Simulation summary

- Al2In2P5Sb (I-4m2): DFT (PBEsol) wavenumber of the lowest-lying optical phonon at the Brillouin zone centre (negative if imaginary) -49.63 cm⁻¹
- MgSn4Se5 (I4/m): MACE-MPA-0 (machine-learned potential) wavenumber of the lowest-lying optical phonon at the Brillouin zone centre (negative if imaginary) -53.17 cm⁻¹
- CoGe2Zr (P4/nmm): SevenNet-0 (machine-learned potential) wavenumber of the lowest-lying optical phonon at the Brillouin zone centre (negative if imaginary) 75.07 cm⁻¹
- BaGe2PdSi (I4mm): PET-OMAD-S (machine-learned potential) wavenumber of the lowest-lying optical phonon at the Brillouin zone centre (negative if imaginary) 103.3 cm⁻¹
- AuInSc2Se4 (P2/m): PET-MAD-S 1.6 (machine-learned potential) wavenumber of the lowest-lying optical phonon at the Brillouin zone centre (negative if imaginary) -34.79 cm⁻¹
- B2Co2Fe (P4/mbm): SevenNet-0 (machine-learned potential) wavenumber of the lowest-lying optical phonon at the Brillouin zone centre (negative if imaginary) 87.24 cm⁻¹
- Sr2CdZnO2Te2 (P3m1): DFT (PBEsol) wavenumber of the lowest-lying optical phonon at the Brillouin zone centre (negative if imaginary) 39.91 cm⁻¹, one-third of the trace of the high-frequency dielectric tensor 6.266, isotropically averaged refractive index n(λ → ∞) 2.503
- Cd7S2Se2Te3 (C2/m): PET-OMat-S (machine-learned potential) wavenumber of the lowest-lying optical phonon at the Brillouin zone centre (negative if imaginary) -39.91 cm⁻¹